[r2SCAN] Hg2(HF2)F3 (space group Cmcm): field gradient Vzz (Hg) = 14.0 ×10²¹ V/m², field gradient's asymmetry (Hg) = 0.12, quadrupole coupling size (Hg) = 131 MHz, highest NQR line (Hg) = 65.6 MHz
[r²SCAN+SOC] MnNi4Ge (space group C2/m): magnetic anisotropy constant = 0.31 MJ/m³, magnetic anisotropy energy = 0.13 meV per magnetic atom
[r²SCAN+SOC] GeRuS (space group Pmn2_1) (remark: The undoped crystal's own electrons and holes change the coefficient by 10 μV/K or more up to 10¹⁸ per cm³ at 600 K and up to 10¹⁹ at 900 K, and the second set's often at heavier doping and lower temperature too. Those values, of which some even have their sign reversed, hang on the gap, and on giving electrons and holes the same relaxation time. r2SCAN usually makes a gap too narrow): undoped Seebeck coefficient (c, 300 K) = 322 μV/K, undoped Seebeck coefficient (c, 900 K) = -3 μV/K
[r2SCAN] CaInAlF6 (space group P312): refractive indices for light polarised (across c) = 1.526, refractive indices for light polarised (along c) = 1.515
[r²SCAN with HSE06 band edges] K2LiGaF6 (space group Fm-3m), native F interstitial (F_i), in the growth environment that most promotes this defect: formation energy with Fermi level at valence band top (charge +1) = 0.94 eV
[r2SCAN] Ti2MnGa2 (space group P4/mbm): mean spins by Hirshfeld partitioning (Mn) = 3.41 μB
[r²SCAN with HSE06 band edges] thortveitite-type magnesium pyrophosphate, Sc dopant on a Mg site (ScMg), in the growth environment that most promotes this defect: formation energy with Fermi level in mid gap = 0.61 eV
[r²SCAN+SOC] Na4Sc3CrSe8 (space group R-3m): magnetic anisotropy constant = 0.0030 MJ/m³, magnetic anisotropy energy = 0.0068 meV per magnetic atom
[r2SCAN] Ho2Au2Sn (space group P4_2/mnm): field gradient Vzz (Au) = -9.59 ×10²¹ V/m², field gradient's asymmetry (Au) = 0.41, quadrupole coupling size (Au) = 127 MHz, highest NQR line (Au) = 65.2 MHz
[r²SCAN+SOC] VNiRh2 (space group P4/mmm): magnetic anisotropy constant = 0.033 MJ/m³, magnetic anisotropy energy = 0.0026 meV per magnetic atom
[r2SCAN] Zr4IrCu (space group P4/mmm): field gradient Vzz (Ir) = -10.1 ×10²¹ V/m², field gradient's asymmetry (Ir) = 0.00, quadrupole coupling size (Ir) = 199 MHz, highest NQR line (Ir) = 99.5 MHz
[r2SCAN] Hg2ReF6 (space group P-31m): Curie Weiss temperature = 27 K
[r²SCAN with HSE06 band edges] Ca2LaNbO6 (space group R3), Ti on Nb's site: transition level above valence band (0/-1) = 1.32 eV, transition level below conduction band (0/-1) = 4.01 eV
[r2SCAN] Sc5PtAl4 (space group P4/mmm): field gradient Vzz (Pt) = -12.6 ×10²¹ V/m², field gradient's asymmetry (Pt) = 0.00
[r2SCAN] LaCu3Au2 (space group P6/mmm): field gradient Vzz (Au) = -18.3 ×10²¹ V/m², field gradient's asymmetry (Au) = 0.00, quadrupole coupling size (Au) = 242 MHz, highest NQR line (Au) = 121 MHz
[r2SCAN] MgIrSn (space group P4/nmm): quadrupole coupling size (Ir) = 38.3 MHz, highest NQR line (Ir) = 19.2 MHz